DFT results

formula  symmetry  system  method  remark  result
Ti4Co7Ge6  Im-3m, no. 229  W incorporated on the Ge sublattice (W_Ge), 1 in 12  DFT (PBEsol)  -  substitution energy 1.69 eV
Nb2MoRu  Fm-3m, no. 225  Pb incorporated on the Mo sublattice (Pb_Mo), 1 in 8  rMS-RPBEl  doubtful: it includes the strain energy of another functional's geometry  substitution energy 2.63 eV
FePd2Zn  -  (110) film, about 8 Å thick, with Ga for the outermost Zn  HSE06 hybrid DFT  -  largest spin moment on one atom 3.507 μB
YMnRuC2  I-4m2, no. 119  Mo incorporated on the Ru sublattice (Mo_Ru), 1 in 5  HSE06 hybrid DFT  doubtful: it relaxed to a cell whose proportions differ from the given one's by over 8%  substitution energy 0.31 eV
Pb5SnTe6  P2/m, no. 10  Se incorporated on the Te sublattice (Se_Te) (site 2 of 4), 1 in 12  r2SCAN+rVV10  doubtful: it includes the strain energy of another functional's geometry  substitution energy -0.21 eV
LiTlZnSe2  C2/m, no. 12  -  DFT (PBEsol)  -  bulk modulus 27 GPa
YScCS (11-20) surface  P6_3mc, no. 186  8.9 Å film  r2SCAN meta-GGA  -  calculated band gap 0.51 eV
RhCo2Pt  I-4m2, no. 119  -  HISS  -  calculated band gap 0.00 eV
monoclinic La2SiO5  -  Hf incorporated on the La sublattice (Hf_La) (7-fold site), 1 in 8  DFT (PBEsol)  doubtful: the result may have an error that comes from the set-up or the analysis  largest spin moment on one atom 0.084 μB
CaF2-type PtAl2  -  Ag incorporated on the Al sublattice (Ag_Al), 1 in 16  HSE06 hybrid DFT  -  density of states within about 0.4 eV of the Fermi level 0.337 states/eV per atom
NaLiBa2H6  P4/mmm, no. 123  Ca incorporated on the Na sublattice (Ca_Na), 1 in 4  DD-RSH-CAM  -  calculated gap between filled and empty levels 0.000 eV
GaSiO3  P-31m  -  r2SCAN meta-GGA  -  hole mass (harmonic mean over directions) 0.604 m_e
HfGeN2O (010) surface  Cc, no. 9  12.3 Å film  DFT-LDA  -  calculated band gap 1.96 eV
RbKMg6Cd2P6  Fmm2, no. 42  -  mBEEF  -  formation energy -0.65 eV/atom
RhCo4Ga5  P4/mmm, no. 123  neutral vacancy on the Ga sublattice (V_Ga) (site 3 of 3), 40-atom cell, from the pure elements  SevenNet-l3i5 (machine-learned potential)  -  formation energy 1.98 eV
Ir3Rh5  P4/mmm  (110) surface, 7.6 Å film  DFT (PBEsol)  -  density of states within about 0.2 eV of the Fermi level 1.737 states/eV per atom
ordered In0.2Ga0.8As (100) surface  I-4m2, no. 119  8.1 Å film  vdW-DF3-opt1  -  electron affinity 4.12 eV
SnGe2Se2Te  Cmc2_1, no. 36  -  DFT (PBEsol)  -  mean electron effective mass 0.20 m_e
Ni3P  -  (001) slab, about 10 Å thick, with Co for the outermost Ni  HSE06 hybrid DFT  -  net magnetic moment 0.26 μB/atom
MgZrCo  Cmcm, no. 63  neutral vacancy on the Co sublattice (V_Co), 36-atom cell  HSE06 hybrid DFT  -  density of states within about 0.4 eV of the Fermi level 0.494 states/eV per atom
Cs2HOCl  P2_1/m, no. 11  -  DFT (PBEsol)  doubtful  hole mass (harmonic mean over directions) 3.326 m_e
LaY2Sc2  P4/mbm  -  PET-OMat-S (machine-learned potential)  -  volume 30.8 Å³/atom
Sr3HfNb2O9  P4/mmm  neutral Nb vacancy, 30-atom cell  r2SCAN+SOC  -  density of states within about 0.4 eV of the Fermi level 0.410 states/eV per atom
VNbO4 (001) surface  C2/m, no. 12  6.2 Å film  AM05  -  net magnetic moment 0.33 μB/atom